First-principles data

We ran HISS on a Si vacancy with added 3 H near the interface of HfO2/SiO2 on Si(001) (at a depth of 3.0 Å in Si, measured from interface 1 between its upper (001) face and SiO₂) (remark: one site in one model; the same calculation in HSE06 missed its lab check) and found that its E(+1/0) − EV, with EV of Si is 0.29 eV and its E(0/-1) − EV, with EV of Si is 1.27 eV.